Simulation summary

Compound; Symmetry; System; Functional; Remark; Result
CoSi2; Fm-3m; interstitial Cr (Cr(i)) diffusion; r²SCAN; -; "QTAIM charge of Cr in the ground-state configuration 0.66 e; magnetic moment of Cr in the lowest-energy state 1.91 μB; relaxation volume in the lowest-energy state 6.9 Å^3; shortest Cr-Si distance in the lowest-energy state 2.44 angstrom; shortest Cr-Co distance in the lowest-energy state 2.61 angstrom"
SiMe3Cl adsorbed on GaN(0001), with three Cl for every four top Ga atoms; -; intact molecule, surface coverage 0.95 nm^-2; r²SCAN+rVV10; the slab has an unscreened polarization field; "net Bader charge of the adsorbate 0.01 e; adsorption-induced vacuum level shift -0.27 eV"
otherwise clean germanium (001)-(2×1) surface; -; "reaction CH2CH(CH3)2* → H* + CH2C(CH3)2(g) (β-hydride elimination; the group's β H atom goes to a surface Ge atom that is two bonds from its site) at the two atoms of one dimer (Ge-CH2CH(CH3)2 and Ge-H), 2.56 nm² supercell"; r²SCAN+rVV10; -; product-state bond length of the newly formed H–Ge bond 1.55 angstrom
rock salt Al0.67Sc0.33N with As on 2.08% of the anion sites; -; σ = 0, single SQS configuration, Al32Sc16N47As; LDA; not checked against measurements; unit-cell edge length a 4.207 angstrom